V_O carrying 2 extra H atoms near the amorphous Al2O3/orthorhombic Hf0.5Zr0.5O2(100) interface, d_int = 0.7 Å (in a-Al2O3, from interface #1) by HISS (remark: one site in one model; shallow levels aren't counted; the passivant doesn't stay bonded at the defect) → stable charge with the Fermi level at the VBM of orthorhombic Hf0.5Zr0.5O2 4 e, stable charge with the Fermi level at the CBM of orthorhombic Hf0.5Zr0.5O2 0.00 e
interstitial O near the interface of orthorhombic Hf0.5Zr0.5O2(100) on amorphous SiO2, 0.2 Å into the orthorhombic Hf0.5Zr0.5O2 from interface 1, bonded to 1 Hf + 2 Zr at charge +1, bonded to 1 Hf + 2 Zr at charge -2 by TASK (remark: one site in one model; shallow levels aren't counted; the defect moves or rebonds away from this site) → stable charge with the Fermi level at the VBM of orthorhombic Hf0.5Zr0.5O2 1 e, stable charge with the Fermi level at the CBM of orthorhombic Hf0.5Zr0.5O2 -2 e